Nb4NiAs (P4/mcc), neutral As vacancy, 24-atom cell / HSE12 / density of states N(E) averaged over approximately E_F ± 0.4 eV: 0.634 states/eV per atom
Ga3AlN2As2 (Pm), neutral Al-on-As antisite (next to 4 Ga), 32-atom cell / DFT (PBEsol) / density of states N(E) averaged over approximately E_F ± 0.4 eV: 0.134 states/eV per atom
TiCoSi (No. 157), substitutional yttrium on the titanium site, 1/9 substitution / r2SCAN+SOC / density of states N(E) averaged over approximately E_F ± 0.4 eV: 0.632 states/eV per atom
Fe7Ir (No. 139), neutral missing iridium atom, periodic cell with 32 atoms / r2SCAN+rVV10 / density of states N(E) averaged over approximately E_F ± 0.4 eV: 0.683 states/eV per atom / near-E_F spin polarization: -50.54 % / total spin moment per cell: 79.35 μ_B / largest local spin magnetic moment μ_spin: 2.970 μ_B
La3W2N6 (No. 139), neutral lanthanum self-interstitial, periodic cell with 33 atoms / hybrid DFT (HSE06) / density of states N(E) averaged over approximately E_F ± 0.4 eV: 0.258 states/eV per atom
V4PS8 (F-43m), neutral S vacancy (4-fold site), 26-atom cell / DFT (PBEsol) / density of states N(E) averaged over approximately E_F ± 0.4 eV: 0.636 states/eV per atom / near-E_F spin polarization: 1.22 % / total spin moment per cell: 2.669 μ_B / largest local spin magnetic moment μ_spin: 0.495 μ_B
Ti2SbTe2 (No. 166) / vdW-DF-C09 / density of states N(E) averaged over approximately E_F ± 0.4 eV: 0.788 states/eV per atom
PdHgRh2O6 (No. 65), substitutional fluorine on the oxygen site (2-fold site), 1/18 substitution / rMS-RPBEl / density of states N(E) averaged over approximately E_F ± 0.4 eV: 0.577 states/eV per atom
VCr5Pd2 (No. 115) / DFT (PBEsol) / density of states N(E) averaged over approximately E_F ± 0.4 eV: 1.373 states/eV per atom / polycrystalline shear modulus in the Voigt-Reuss-Hill approximation: 69.72 GPa / Hill-averaged Young's modulus: 191.3 GPa / highest zone-center phonon frequency of the computed cell: 281.0 1/cm / enthalpy of mixing ΔH_mix from the Pm-3n end members V3Pd and Cr3Pd: -2.189 meV per atom / Voigt-Reuss-Hill Poisson ratio ν_VRH: 0.372
Pt3Cu4 (No. 146) / DFT (r2SCAN) / density of states N(E) averaged over approximately E_F ± 0.4 eV: 0.649 states/eV per atom
NiB (No. 15), substitutional gallium on the boron site, 1/16 substitution / DFT (PBEsol) / density of states N(E) averaged over approximately E_F ± 0.4 eV: 0.453 states/eV per atom
SnSi3C2Ge2 (No. 6) / DFT-LDA / density of states N(E) averaged over approximately E_F ± 0.4 eV: 0.080 states/eV per atom